Computed values

Q: What does r2SCAN+rVV10 give for KSbCl4 in P2/c?
A: The density is 2.87 g/cm³, the energy above competing phases is 22 meV/atom and the cohesive energy is 3.00 eV/atom.

Q: What does r2SCAN give for Nb2Be2Si in Fdd2?
A: The density is 6.06 g/cm³, the energy above competing phases is 51 meV/atom, the cohesive energy is 5.52 eV/atom and the states at Fermi level is 0.16 per eV per atom.

Task: estimate the r2SCAN result for Nb3Re3Si2B in P-6.
Answer: density 11.79 g/cm³, energy above competing phases 83 meV/atom, cohesive energy 6.93 eV/atom and states at Fermi level 0.39 per eV per atom

Task: estimate the r2SCAN result for MnCuAl2 in P4/mmm.
Answer: density 5.37 g/cm³, energy above competing phases -2 meV/atom, cohesive energy 3.86 eV/atom and states at Fermi level 0.30 per eV per atom

Q: What does r2SCAN give for LuCoGa5 in P4/mmm?
A: The density is 8.45 g/cm³, the energy above competing phases is -24 meV/atom, the cohesive energy is 3.75 eV/atom and the states at Fermi level is 0.25 per eV per atom.

Q: What does r2SCAN give for Rh2BeZn in P4/mmm?
A: The density is 9.72 g/cm³, the energy above competing phases is 30 meV/atom, the cohesive energy is 4.54 eV/atom and the states at Fermi level is 0.60 per eV per atom.

Q: What does r2SCAN give for Y3Zr2Sn3Si in P63/mcm?
A: The density is 6.34 g/cm³, the cohesive energy is 5.02 eV/atom and the states at Fermi level is 0.624 per eV per atom.

Q: What does r2SCAN+rVV10 give for BaSn2Ge4 in Cmcm?
A: The density is 6.24 g/cm³, the energy above competing phases is 75 meV/atom, the cohesive energy is 3.86 eV/atom and the states at Fermi level is 0.29 per eV per atom.

Q: What does r2SCAN give for Nb7MoC8 in Fm-3m?
A: The density is 7.85 g/cm³, the energy above competing phases is 40 meV/atom, the cohesive energy is 7.51 eV/atom and the states at Fermi level is 0.34 per eV per atom.

In experiments on Mg2SnS4 (orthorhombic, Pnma), the density is 3.237 g/cm³ (single crystal, calculated from X-ray cell).
Q: What does r2SCAN give for Mg2SnS4 in I4/mmm?
A: The density is 3.47 g/cm³, the cohesive energy is 3.68 eV/atom and the states at Fermi level is 0.115 per eV per atom.

Q: What does r2SCAN+rVV10 give for InGe4SeBr2 in P-3m1?
A: The density is 4.98 g/cm³, the energy above competing phases is 74 meV/atom and the cohesive energy is 3.44 eV/atom.

Q: What does PBEsol give for CoNi2Be2Si2 in R-3m?
A: The density is 5.75 g/cm³ and the states at Fermi level is 0.25 per eV per atom.

Task: estimate the r2SCAN result for LiPd2Cu in R-3m.
Answer: density 8.66 g/cm³, energy above competing phases 71 meV/atom, cohesive energy 3.65 eV/atom and states at Fermi level 0.39 per eV per atom

Q: What does r2SCAN+rVV10 give for Ac2Br5Cl in Amm2?
A: The density is 5.80 g/cm³, the energy above competing phases is 41 meV/atom and the cohesive energy is 4.50 eV/atom.

Task: estimate the r2SCAN+rVV10 result for K3AgBr4 in R3m.
Answer: density 3.33 g/cm³, energy above competing phases 46 meV/atom and cohesive energy 3.03 eV/atom

Task: estimate the PBEsol result for MgRh4Ir4 in I4/mmm.
Answer: density 15.83 g/cm³ and states at Fermi level 1.20 per eV per atom